EV93 run on Hf3Zr3VBi2 (space group P31m), neutral Zr-on-Bi antisite defect (Zr_{Bi}), 27-atom cell (remark: doubtful: the average over energy may be far from the value at the Fermi level itself, and can even change the other way) finished: density of states N(E) averaged over approximately EF ± 0.4 eV = 0.914 states/eV per atom
r2SCAN run on ordered Ta0.5Nb0.5Al (space group P4/mmm), neutral missing Nb atom (v_{Nb}), 32-atom cell finished: density of states N(E) averaged over approximately EF ± 0.4 eV = 0.463 states/eV per atom
rVV10 run on TiMo3STe7 (space group Pm) finished: density of states N(E) averaged over approximately EF ± 0.4 eV = 0.533 states/eV per atom
optB88-vdW run on rock-salt InP (space group Fm-3m) finished: density of states N(E) averaged over approximately EF ± 0.4 eV = 0.527 states/eV per atom